DFT results

[r²SCAN+D3(BJ)+SOC] monoclinic MoTa3 (010) surface (P2_1/m), 6.9-Å-thick slab: N(E) within ~0.2 eV of E_F = 0.977 states/eV per atom
[PET-OMat-S (machine-learned potential)] tetragonal ZnAu2Mg3 (P4/mmm), neutral vacancy on the gold sublattice (V_Au), 24-atom cell, chemical potentials of the pure elements: E_f = 1.32 eV
[HSE06] Y2ZnAl (Amm2), Sn substituting for Zn, 1 in 6: substitution energy = -1.01 eV
[TM] 211 MAX phase chromium aluminum carbide, tantalum-on-chromium substitution (Ta_Cr), 1 in every 16 substituted (remark: doubtful: it includes the strain energy of another functional's geometry): substitution energy = -0.23 eV